a 4-atom Cu cluster on a free monolayer of MoS2, with one top S in 16 missing, lowest form found, unreacted with the surface | HSE06+D3(BJ)//r²SCAN+rVV10 (remark: the same calculation in r2SCAN+rVV10 missed its lab check) | per-atom atomization energy of the supported cluster, to free atoms and the bare surface: 2.86 eV
Sn_6/Si(100)-p(2×2), clean, asymmetric dimers, lowest-lying isomer found, unreacted with the support | HSE06+D3(BJ)//r²SCAN+rVV10 (remark: the same calculation in r2SCAN+rVV10 missed its lab check; a larger cell may hold a lower, longer shape; the program warned about an electronic state; the flat form isn't level) | per-atom atomization energy of the supported cluster, to free atoms and the bare surface: 3.82 eV | energy required to break up into separate 4- and 2-atom clusters on the surface: 0.17 eV
Pt_5 cluster on the clean α-Al2O3(0001) surface, lowest-lying isomer found, unreacted with the support | GGA-PBEsol (remark: the same calculation in r2SCAN+rVV10 missed its lab check; the program warned about an electronic state) | per-atom atomization energy of the supported cluster, to free atoms and the bare surface: 4.43 eV
a 6-atom Ni cluster on α-cristobalite SiO2(101) with 4.9 F per nm², lowest form found, unreacted with the surface | HSE06+D3(BJ)//r²SCAN+rVV10 (remark: the same calculation in r2SCAN+rVV10 missed its lab check; rests on an intact structure that is metastable against reacting with the surface) | per-atom atomization energy of the supported cluster, to free atoms and the bare surface: 1.93 eV | energy required to break up into separate 4- and 2-atom clusters on the surface: 2.54 eV